DFT results

According to LAK on r2SCAN geometries, a Zn atom (bonded to 4 O; 3.19 Å from the defect) at an O vacancy (charge +2; the missing O was bonded to 3 In and 1 Zn; nearest metals In at 2.2 Å, Zn at 2.2 Å, In at 2.5 Å, In at 2.5 Å and Zn at 3.2 Å) in amorphous In-Zn oxide (In:Zn = 1:2) (remark: such values missed their lab check; a learned potential made the glass; includes a lasting rearrangement of the glass) has a C_Q (e²qQ/h) of ⁶⁷Zn of -19.4 MHz.
At the LAK on r2SCAN geometries level, a Zn atom (bonded to 4 O; 2.51 Å from the defect) at interstitial H (charge -1; as a hydroxyl; nearest metals Zn at 2.5 Å, Zn at 2.5 Å, Zn at 2.6 Å, Zn at 2.7 Å and In at 2.9 Å) in amorphous In-Zn-O with In:Zn = 1:5 (remark: such values missed their lab check; a learned potential made the glass; it may ionize in a larger cell; metals trap two of the electrons, and in HSE06 such forms are almost never as stable as charge +1; includes a lasting rearrangement of the glass) shows a C_Q (e²qQ/h) of ⁶⁷Zn of 21.0 MHz.
At the HSE06 on r2SCAN geometries level, a Zn atom (bonded to 4 O; 2.44 Å from the defect) at interstitial H (charge +1; as a hydroxyl; nearest metals Zn at 2.4 Å, Zn at 2.4 Å, Zn at 2.4 Å, Zn at 2.7 Å and Ga at 2.7 Å) in amorphous Ga-Zn-O with Ga:Zn = 1:1 (remark: such values missed their lab check; a learned potential made the glass) shows a C_Q (e²qQ/h) of ⁶⁷Zn of 24.4 MHz.
According to LAK on r2SCAN geometries, a Zn atom (with a share of the trapped electrons; neighbours O at 1.99, 2.00 and 2.02 Å; nearest metal Ga at 2.44 Å; 1.86 Å from the defect) at an O vacancy with one H 3.4 Å away (charge -1; as H on metal; the missing O was bonded to 3 In and 1 Ga; the metals nearest to the vacant site are Ga at 1.5 Å, Zn at 1.9 Å, Ga at 2.2 Å, Zn at 3.2 Å and Ga at 3.3 Å) in amorphous InGaZnO4 (remark: such values missed their lab check; a learned potential made the glass; metals trap two of the electrons, and in HSE06 such forms are almost never as stable as charge +1) has a C_Q (e²qQ/h) of ⁶⁷Zn of -19.1 MHz and a quadrupole asymmetry parameter η of 0.46.
According to HSE06 on r2SCAN geometries, a Zn atom (neighbours O at 1.93, 1.95 and 1.96 Å; H at 1.68 Å; nearest metal Ga at 3.05 Å; 1.68 Å from the defect) at an O vacancy holding one H (charge -1; as H on metal; the missing O was bonded to 2 In, 1 Ga and 1 Zn; nearest metals Zn at 1.9 Å, In at 2.3 Å, In at 2.3 Å, Ga at 2.5 Å and In at 3.4 Å) in amorphous phase of In-Ga-Zn-O with 1:2:1 cation stoichiometry (remark: such values missed their lab check; a learned potential made the glass; it may ionize in a larger cell; metals trap two of the electrons, and in HSE06 such forms are almost never as stable as charge +1) has a C_Q (e²qQ/h) of ⁶⁷Zn of 7.8 MHz and a quadrupole asymmetry parameter η of 0.84.
According to HSE06 on r2SCAN geometries, a Zn atom (bonded to 4 O; to 3 O without the defect; 3.29 Å from the defect) at an O vacancy (charge +2; the missing O was bonded to 3 Zn; nearest metals Zn at 2.1 Å, Zn at 2.7 Å, Zn at 2.7 Å, Ga at 3.2 Å and Zn at 3.3 Å) in amorphous Ga-Zn-O with Ga:Zn = 1:2 (remark: such values missed their lab check; a learned potential made the glass; includes a lasting rearrangement of the glass) has a C_Q (e²qQ/h) of ⁶⁷Zn of 30.3 MHz.
At the r²SCAN level, a Zn atom (bonded to 4 O; 3.76 Å from the defect) at an O vacancy holding one H (charge -1; as H on metal; the missing O was bonded to 1 In, 1 Ga and 2 Zn; nearest metals Zn at 1.5 Å, Ga at 1.7 Å, Zn at 2.0 Å, In at 2.6 Å and Ga at 3.5 Å) in amorphous phase of In-Ga-Zn-O with 1:3:6 cation stoichiometry (remark: such values missed their lab check; a learned potential made the glass; metals trap two of the electrons, and in HSE06 such forms are almost never as stable as charge +1; the sign means little, as η is near 1) shows a C_Q (e²qQ/h) of ⁶⁷Zn of -13.1 MHz and a quadrupole asymmetry parameter η of 0.99.
According to r2SCAN with semicore states, a Zn atom (bonded to 4 O at 1.92 to 2.12 Å) in amorphous In-Ga-Zn oxide (In:Ga:Zn = 1:3:2) (defect-free, quenched sample 6) (remark: such values missed their lab check; a learned potential made the glass) has a C_Q (e²qQ/h) of ⁶⁷Zn of 32.5 MHz.
At the r2SCAN with semicore states level, a Zn atom (bonded to 4 O at 1.92 to 2.02 Å) in amorphous In-Zn-O with In:Zn = 5:1 (defect-free, quenched sample 7) (remark: such values missed their lab check; a learned potential made the glass) shows a C_Q (e²qQ/h) of ⁶⁷Zn of -14.9 MHz.
At the HSE06 on r2SCAN geometries level, a Zn atom (bonded to 4 O and 1 H; to 4 O without the defect; 1.87 Å from the defect) at an O vacancy holding one H (charge +1; as H on metal; the missing O was bonded to 2 Ga and 1 Zn; nearest metals Ga at 1.8 Å, Zn at 1.9 Å, Ga at 2.8 Å, Ga at 3.2 Å and In at 3.5 Å) in amorphous phase of In-Ga-Zn-O with 10:1:1 cation stoichiometry (remark: such values missed their lab check; a learned potential made the glass) shows a C_Q (e²qQ/h) of ⁶⁷Zn of -16.2 MHz.
According to HSE06 on r2SCAN geometries, a Zn atom (bonded to 3 O; to 4 O without the defect; 1.77 Å from the defect) at an O vacancy (charge 0; the missing O was bonded to 4 Zn; nearest metals Zn at 1.6 Å, Zn at 1.8 Å, Zn at 1.9 Å, Zn at 2.1 Å and Zn at 3.5 Å) in amorphous In-Zn-O with In:Zn = 1:3 (remark: such values missed their lab check; a learned potential made the glass) has a C_Q (e²qQ/h) of ⁶⁷Zn of 12.6 MHz.
At the LAK on r2SCAN geometries level, a Zn atom (bonded to 4 O; 3.57 Å from the defect) at an O vacancy with one H 2.0 Å away (charge -1; as H on metal; the missing O was bonded to 1 In and 2 Ga; the metals nearest to the vacant site are Ga at 1.5 Å, In at 1.6 Å, Ga at 2.3 Å, Ga at 3.3 Å and Zn at 3.6 Å) in amorphous phase of In-Ga-Zn-O with 1:4:1 cation stoichiometry (remark: such values missed their lab check; a learned potential made the glass; metals trap two of the electrons, and in HSE06 such forms are almost never as stable as charge +1) shows a C_Q (e²qQ/h) of ⁶⁷Zn of 31.7 MHz.
At the r²SCAN level, a Zn atom (bonded to 4 O; 3.78 Å from the defect) (the lower in coupling of 2 such) at an O vacancy (charge +2; the missing O was bonded to 1 Ga and 2 Zn; nearest metals Zn at 2.0 Å, Zn at 2.7 Å, Ga at 2.7 Å, Zn at 2.8 Å and Zn at 3.0 Å) in amorphous Ga-Zn oxide (Ga:Zn = 1:5) (remark: such values missed their lab check; a learned potential made the glass; includes a lasting rearrangement of the glass) shows a C_Q (e²qQ/h) of ⁶⁷Zn of -34.8 MHz and a quadrupole asymmetry parameter η of 0.78.
According to LAK on r2SCAN geometries, a Zn atom (bonded to 5 O at 1.87 to 2.40 Å) in amorphous Ga-Zn oxide (Ga:Zn = 2:1) (defect-free, quenched sample 3) (remark: such values missed their lab check; a learned potential made the glass) has a C_Q (e²qQ/h) of ⁶⁷Zn of -27.4 MHz.
According to r²SCAN, a Zn atom (neighbours O at 1.92, 1.95 and 1.97 Å; H at 1.81 Å; nearest metal Zn at 3.06 Å; 1.81 Å from the defect) at interstitial H (charge -1; as H on metal; nearest metals Zn at 1.8 Å, In at 1.9 Å, Zn at 2.3 Å, Zn at 2.9 Å and In at 3.5 Å) in amorphous In-Zn oxide (In:Zn = 2:1) (remark: such values missed their lab check; a learned potential made the glass; usually not the lowest form at this charge) has a C_Q (e²qQ/h) of ⁶⁷Zn of 27.1 MHz and a quadrupole asymmetry parameter η of 0.60.
According to r²SCAN, a Zn atom (bonded to 4 O; to 5 O without the defect; 3.97 Å from the defect) at an O vacancy holding two H (charge +2; as one H on metal and a hydroxyl; the missing O was bonded to 2 In and 1 Ga; nearest metals Ga at 1.7 Å, In at 2.3 Å, In at 2.9 Å, In at 3.3 Å and Zn at 3.4 Å) in amorphous phase of In-Ga-Zn-O with 3:1:1 cation stoichiometry (remark: such values missed their lab check; a learned potential made the glass; includes a lasting rearrangement of the glass) has a C_Q (e²qQ/h) of ⁶⁷Zn of -21.9 MHz and a quadrupole asymmetry parameter η of 0.32.
According to r²SCAN, a Zn atom (bonded to 4 O; 3.80 Å from the defect) at an O vacancy holding one H (charge -1; as H on metal; the missing O was bonded to 3 Ga; nearest metals Ga at 1.8 Å, Ga at 1.8 Å, Ga at 2.5 Å, Ga at 3.4 Å and Ga at 3.7 Å) in amorphous Ga-Zn oxide (Ga:Zn = 5:1) (remark: such values missed their lab check; a learned potential made the glass; metals trap two of the electrons) has a C_Q (e²qQ/h) of ⁶⁷Zn of 48.9 MHz and a quadrupole asymmetry parameter η of 0.33.
At the LAK on r2SCAN geometries level, a Zn atom (bonded to 4 O; 3.98 Å from the defect) at an O vacancy with one H 2.9 Å away (charge -1; as H on metal; the missing O was bonded to 2 In, 1 Ga and 1 Zn; the metals nearest to the vacant site are Ga at 1.6 Å, In at 1.9 Å, Zn at 2.3 Å, In at 2.3 Å and Zn at 3.0 Å) in amorphous In-Ga-Zn oxide (In:Ga:Zn = 2:1:1) (remark: such values missed their lab check; a learned potential made the glass; it may ionize in a larger cell; metals trap two of the electrons, and in HSE06 such forms are almost never as stable as charge +1; the sign means little, as η is near 1) shows a C_Q (e²qQ/h) of ⁶⁷Zn of -12.7 MHz.
According to r²SCAN, a Zn atom (bonded to 4 O; 3.43 Å from the defect) at an O vacancy with one H 3.1 Å away (charge -1; as H on metal; the missing O was bonded to 2 Ga and 1 Zn; the metals nearest to the vacant site are In at 1.8 Å, Zn at 2.1 Å, Ga at 2.7 Å, In at 3.0 Å and Ga at 3.1 Å) in amorphous In-Ga-Zn oxide (In:Ga:Zn = 1:1:2) (remark: such values missed their lab check; a learned potential made the glass; it may ionize in a larger cell; metals trap two of the electrons, and in HSE06 such forms are almost never as stable as charge +1; the sign means little, as η is near 1) has a C_Q (e²qQ/h) of ⁶⁷Zn of -15.9 MHz and a quadrupole asymmetry parameter η of 0.94.
At the r²SCAN level, a Zn atom (neighbours O at 1.91, 1.95 and 2.07 Å; H at 1.65 Å; nearest metal Zn at 2.72 Å; 1.65 Å from the defect) at an O vacancy with one H 2.8 Å away (charge -1; as H on metal; the missing O was bonded to 2 In, 1 Ga and 1 Zn; the metals nearest to the vacant site are In at 1.5 Å, In at 2.1 Å, Zn at 2.2 Å, Ga at 2.2 Å and Ga at 3.4 Å) in amorphous phase of In-Ga-Zn-O with 3:1:2 cation stoichiometry (remark: such values missed their lab check; a learned potential made the glass; metals trap two of the electrons, and in HSE06 such forms are almost never as stable as charge +1) shows a C_Q (e²qQ/h) of ⁶⁷Zn of 27.1 MHz and a quadrupole asymmetry parameter η of 0.28.
At the LAK on r2SCAN geometries level, a Zn atom (bonded to 4 O; 3.09 Å from the defect) at an O vacancy holding one H (charge +1; as H on metal; the missing O was bonded to 1 In and 2 Zn; nearest metals Zn at 1.9 Å, Zn at 2.0 Å, In at 2.3 Å, Zn at 2.8 Å and Zn at 3.1 Å) in amorphous phase of In-Ga-Zn-O with 5:1:6 cation stoichiometry (remark: such values missed their lab check; a learned potential made the glass; includes a lasting rearrangement of the glass) shows a C_Q (e²qQ/h) of ⁶⁷Zn of 22.2 MHz.
According to r2SCAN with semicore states, a Zn atom (bonded to 4 O at 1.95 to 2.05 Å) in amorphous phase of In-Ga-Zn-O with 2:1:3 cation stoichiometry (defect-free, quenched sample 5) (remark: such values missed their lab check; a learned potential made the glass) has a C_Q (e²qQ/h) of ⁶⁷Zn of 22.7 MHz.